MgHg2CdTe4 (I-42m), (001) surface | r2SCAN+rVV10 | surface energy per unit area 0.23 J m⁻²
CdSbP (C2) | Boltzmann equation in r2SCAN+rVV10 | off-diagonal fraction κ_OD/κ_L at room temperature (BTE, r2SCAN) 2.21 % | ratio of maximum to minimum directional lattice thermal conductivity at room temperature from the Boltzmann transport equation with the r2SCAN functional 1.51 | lattice thermal conductivity along the least conductive direction at room temperature (BTE, r2SCAN) 2.18 W m⁻¹ K⁻¹ | mean ratio of phonon line width to phonon frequency at room temperature (DFT-BTE, r2SCAN) 2.10 % | directionally averaged lattice thermal conductivity κ_L at room temperature from the r2SCAN phonon BTE 2.57 W m⁻¹ K⁻¹ | average lattice thermal conductivity at room temperature for a grain size of 50 nm (r2SCAN+rVV10) 1.3 W m⁻¹ K⁻¹
Au2ThF8 (P-1) | r2SCAN+rVV10 | phononic thermal conductivity κ_ph parallel to the crystallographic a axis at room temperature from the BTE at the r2SCAN level 2.20 W m⁻¹ K⁻¹ | phonon thermal conductivity along b at room temperature from r²SCAN Boltzmann transport calculations 1.48 W m⁻¹ K⁻¹ | c-axis lattice thermal conductivity at room temperature from the Boltzmann transport equation with r2SCAN 2.65 W m⁻¹ K⁻¹ | cutoff MFP giving half of the total lattice thermal conductivity at room temperature by the BTE with the r2SCAN meta-GGA 13.7 nm | isotropic average of the lattice thermal conductivity tensor at room temperature without isotopic disorder (phonon Boltzmann equation, r2SCAN meta-GGA) 2.53 W m⁻¹ K⁻¹ | four-phonon contribution to the total scattering rate of heat-carrying phonons at room temperature (BTE, r2SCAN) 11.9 %
CaFeSi4O10 (P4/ncc) | r2SCAN+U (remark: without scattering by spins) | average lattice thermal conductivity of the isotopically pure crystal at room temperature (BTE, r2SCAN+U) 1.70 W m⁻¹ K⁻¹
Nb8Re (I4/mmm) | derived from Eliashberg theory (on r2SCAN's linear response, with PBEsol's spin-orbit correction) | B_c(0 K) 200 mT
ZnGa2GeN4 (I-42m) | HSE06+D3 | magnetic moment 0.00 Bohr magnetons per atom
VMoB2 (Amm2), (111) surface | r²SCAN | surface energy per unit area 3.06 J m⁻²
WO3 (P4/nmm) | r2SCAN with the gap of HSE06, with independent particles | k (film, λ = 365 nm) 0.51 | film RI at 365 nm 2.65
orthorhombic GeS | phonons at Γ and the response to a field (r2SCAN+rVV10) | total (electronic + ionic) dielectric constant passed to AMSET 18.0 | effective polar optical phonon energy 36 meV
Fe3Co5 (Cmmm), u: 0.5, j: 0.1, double counting: fixed, bands: r2scan, kelvin: 600 | r2SCAN+DMFT at 600 K with U = 0.5 eV, J = 0.1 eV and a fixed double counting, paramagnetic, with an assumed rate for phonons (remark: with mostly assumed scattering) | paramagnetic-state electrical resistivity at 600 K from dynamical mean-field theory 21 uOhm cm | paramagnetic DMFT Seebeck coefficient at 600 K -13 μV K⁻¹
Ba2YAs3 (C2/m) | Meep, on r2SCAN | wire-grid extinction ratio (ER) at λ = 193 nm 24.1 dB | 193 nm transmittance as a wire-grid polarizer 29 %
half-Heusler LiZnAs | AMSET without the carriers' screening of phonons (r2SCAN's bands fitted to HSE06's, with spin-orbit coupling) | hole mobility at 600 K (AMSET) 49 cm² V⁻¹ s⁻¹ | AMSET-calculated p-type power factor maximized over carrier concentration at 600 K 25.2 μW/(cm K²) | S (AMSET, p = 10¹⁹ cm⁻³, T = 600 K) 348 μV K⁻¹ | ZT_max (p-type, T = 600 K, κ_ph assumed) 0.64 | hole mobility μ_h at 600 K along the second-highest-mobility axis (AMSET) 49 cm² V⁻¹ s⁻¹ | 1/τ_POP (holes, pure crystal, 600 K) 84.2 per ps
Ni5(SeO3)4Br2 (P-1) | r2SCAN+U | calculated minimum direct energy gap 3.33 eV
spinel CoCr2O4 (Fd-3m) | r²SCAN (remark: without scattering by spins) | phononic thermal conductivity κ_ph parallel to the crystallographic a axis at room temperature from the BTE at the r2SCAN level 49.91 W m⁻¹ K⁻¹ | phonon thermal conductivity along b at room temperature from r²SCAN Boltzmann transport calculations 49.91 W m⁻¹ K⁻¹ | c-axis lattice thermal conductivity at room temperature from the Boltzmann transport equation with r2SCAN 49.91 W m⁻¹ K⁻¹ | isotropic average of the lattice thermal conductivity tensor at room temperature without isotopic disorder (phonon Boltzmann equation, r2SCAN meta-GGA) 50.29 W m⁻¹ K⁻¹ | maximum directional lattice thermal conductivity at room temperature from the Boltzmann transport equation with r2SCAN 49.91 W m⁻¹ K⁻¹
NaP5 (Pnma) | perturbation theory (r2SCAN) | ε_inf specified in the AMSET settings 8.6
K2GeSi6O15 (Cc) | r²SCAN | calculated E_g 5.36 eV